iron (Fe) in No. 229, shear plane (110), shear direction [001], remaining stresses zero / DFT-PBEsol (remark: not checked against measurements; functionals differ widely for this metal; in PBEsol an instability sets in before the peak) / engineering shear strain γ_m corresponding to the stress maximum: 28 %